DFT results

| compound | space group | case | functional | volume [Å³ per atom] |
|---|---|---|---|---|
| La2YAlO6 | R-3 | - | GGA-PBEsol | 12.9 |
| KAgCl3 | R-3c | +1.6% biaxial strain in the (0001) plane | LDA | 23.5 |
| Ga4BP5 | R3m | at 9 GPa | r²SCAN | 17.1 |
| RuZrNbN₂ | R3m | -2% strain applied along the [0001] axis | MACE-MPA-0 (machine-learned potential) | 12.4 |
| BaPdS₃ | P6₃/mmc | - | r²SCAN | 23.3 |
| Ge₂SnSiO₈ | Pmmm | -2% strain applied along the [001] axis | MACE-MPA-0 (machine-learned potential) | 9.9 |
| La₄HF₃Cl₈ | Imm2 | P = 1.5 GPa | r²SCAN+D3(BJ) | 22.5 |
| LiAs3O8 | C2/m | +1.5% biaxial strain in the (001) plane | GGA-PBEsol | 12.2 |
| CaTiMnP₂ | I-4m2 | - | GGA-PBEsol | 16.1 |
| HfTiSi | P4/nmm | - | r²SCAN | 17.1 |
| In₃Ga₄AlN₈ | Pm | - | GGA-PBEsol | 12.7 |
| CoRu2Sb | Fm-3m | - | r²SCAN+rVV10 | 14.3 |